## ordered Cd$_{0.375}$Hg$_{0.25}$Zn$_{0.375}$S in #156, -2% (0001) biaxial strain
PET-MAD-S 1.6+D3(BJ) (machine-learned potential) results
mean atomic volume: 22 Å^3/atom